Calculated properties

KSrCO3F (P-6m2), on the lattice of KCaCO3F by vdW-DF-cx (remark: doubtful) -> hole effective mass (harmonic mean over directions) 1.757 m0
Cs2TlGaBr3F3 (R3m), same cell size and shape as Cs2TlGaCl3F3 by GGA-PBE -> avg. NN distance rNN 2.636 Å, Br-site bond distance averaged over the first neighbor shell 2.714 Å
theta-CuGa2 (P4/mmm), +4.5% (001) biaxial strain, out-of-plane dimension fixed by r2SCAN meta-GGA (remark: without LO-TO splitting) -> highest Γ-point phonon frequency 215 cm⁻¹
NbSi3C2Ge2 (Cm) by PET-OMAD-S (machine-learned potential) -> average volume per atom 14.2 Å^3/atom
YBaCuFeO5 (P4mm) by GGA-PBE -> total magnetic moment per atom 0.50 μ_B/atom
CuIn5O8 (F-43m), under uniaxial strain of +1% in the [001] direction by GGA-PBE -> density of states within about 0.4 eV of the Fermi energy 0.231 states/eV per atom, strain energy per atom 0.362 meV per atom, uniaxial tensile stress (negative in compression) 0.932 GPa
Ba4InNbO8 (C2/m) by HSE06@PBE -> calculated lowest direct band-gap energy E_dir 4.791 eV
Cd4HgZnSe6 (Cm), at p = 4 GPa by PET-MAD-S 1.6 (machine-learned potential) -> average volume per atom 26.0 Å^3/atom